Computed values

Formula; System; Functional; Remark; Result
amorphous MgSiO3; one Ar atom; PBE0-D3(BJ) on r2SCAN+rVV10 geometries; "not checked against measurements; a learned potential made the glass"; dissolution energy at the most favourable site (referenced to the free gas, negative for binding, 5-cell median) 0.31 eV
La2O3 glass; one He atom; r2SCAN on r2SCAN+rVV10 geometries; "not checked against measurements; a learned potential made the glass; in some cells counted from a lower form of the glass, or a structure isn't fully relaxed"; dissolution energy at the most favourable site (referenced to the free gas, negative for binding, 5-cell median) 0.17 eV
ZnSnO3 glass; one H2O molecule; r2SCAN on r2SCAN+rVV10 geometries; "not checked against measurements; a learned potential made the glass; for the intact gas, which may also react with the glass; in some cells the energy may include a settling of the glass, or a lower site may be missing"; dissolution energy at the most favourable site (referenced to the free gas, negative for binding, 3-cell median) -0.28 eV
Y2Si2O7 glass; one Kr atom; rev-vdW-DF2 on r2SCAN+rVV10 geometries; "not checked against measurements; a learned potential made the glass"; dissolution energy at the most favourable site (referenced to the free gas, negative for binding, 5-cell median) 0.91 eV